Simulation summary

transition-state theory on r²SCAN+rVV10 (no better than guessing on published processes) run on Cu2O(100) with 5.6 bridging OH per nm² (a model of copper's native oxide) versus amorphous SiO2 with 4.1 OH per nm², initial uptake of dicarbonyl(cyclopentadienyl)cobalt with no inhibitor, precursor at 10 Pa (remark: this method missed its lab check on sticking probabilities; first steps on ideal surfaces, not a film's selectivity; one patch of a glass that a learned potential made; the slab has a lower form; this approach missed its lab check on selectivity; uptake on SiO2 may be too low; uptake on oxidised Cu may be too low) finished: log₁₀(r(oxidised Cu)/r(SiO2)), T = 150 °C = 7.1, log₁₀(r(oxidised Cu)/r(SiO2)), T = 250 °C = 5.6, log₁₀(r(oxidised Cu)/r(SiO2)), T = 350 °C = 4.5